First-principles data

1. Hf₂Ir(100) surface (I4/mmm, #139), 4.9 Å slab: PET-OMAD-S (machine-learned potential) specific surface energy 2.61 J/m2
2. AuNi₂Sc (P4/mmm, #123), Au_Sc× defect, 32 atoms per supercell: HISS electronic density of states near the Fermi level (within about 0.4 eV) 0.108 states/eV per atom
3. AuGaSc (P6̄m2, #187), Hg_Ga defect, sublattice concentration 1/12: r²SCAN+SOC electronic density of states near the Fermi level (within about 0.4 eV) 0.431 states/eV per atom
4. MoO₂ (molybdenum dioxide) (Fm3̄m, #225): PBEsol+DMFT maximum PM-phase persistent d-shell moment 1.875 μ_B, instantaneous d-shell moment (maximum over sites) 2.197 μ_B